DFT results

At the DFT (PBE) level, orthorhombic intermetallic Rb3NaSn4 (#63) shows a magnetic moment per atom of 0.00 μB/atom.

At the DFT (PBE) level, orthorhombic potassium beryllium selenide (K2Be3Se4) (#21) shows a D_calc of 3.53 g cm⁻³, a ΔE vs. competing phases of 15 meV atom⁻¹ and an energy of cohesion of 3.53 eV atom⁻¹.

At the r2SCAN meta-GGA level, monoclinic intermetallic CsMn2Au4Zn2 (#12) shows a magnetic moment per atom of 0.00 μB/atom.

At the r²SCAN with spin-orbit coupling level, orthorhombic rubidium copper antimonide (Rb2CuSb) (#63) (temperature: 300, doping: 18) shows an inertial effective mass at room temperature for electron doping of 10¹⁸ cm⁻³ of 0.50 m0, an n-type PF_max (300 K, τ = 10 fs) of 3.7 μW/(cm K²), a best-axis power factor S²σ at optimal electron doping at room temperature for a relaxation time of 10 fs of 5.5 μW/(cm K²), a conductivity mass m_cond at room temperature and a hole density of 10¹⁸/cm³ of 3.23 m0, a p-type PF_max (300 K, τ = 10 fs) of 11.1 μW/(cm K²) and a maximum p-type power factor along the best axis at room temperature (τ = 10 fs) of 24.2 μW/(cm K²).

According to Slack's formula on r²SCAN+rVV10's elastic constants, RaSrAt4 (Pm) has a lattice thermal conductivity estimated with the Slack equation at room temperature of 0.5 W m-1 K-1.

At the r2SCAN meta-GGA level, Ca2BiI (R-3m) shows a D_calc of 4.80 g cm⁻³ and an energy of cohesion of 3.29 eV atom⁻¹.

At the r2SCAN meta-GGA level, tetragonal potassium vanadium sulfide (KVS2) (#122) shows a D_calc of 2.46 g cm⁻³, an energy of cohesion of 4.12 eV atom⁻¹ and a density of states at the Fermi energy of 0.064 per eV per atom.

According to DFT (PBE), Y2GeTe (I41/amd) has a magnetic moment per atom of 0.00 μB/atom.

At the r2SCAN meta-GGA level, tetragonal barium cobalt ruthenium oxide (Ba2CoRuO6) (#139) shows a maximum local magnetic moment of 2.78 Bohr magnetons, a μ_0M of 0.00 T and an energy of the lowest non-ferromagnetic order relative to the ferromagnetic state of -70 meV per magnetic atom.

At the DFT (PBE) level, Li2GeF6 (P42/mnm) shows a magnetic moment per atom of 0.00 μB/atom.

According to DFT (PBE), Rb2NaRhCl6 (Fm-3m) has an E_form of -1.45 eV atom⁻¹.

According to r2SCAN meta-GGA, rhombohedral magnesium zirconium telluride (MgZr3Te6) (#148) has a magnetic moment per atom of 0.00 μB/atom.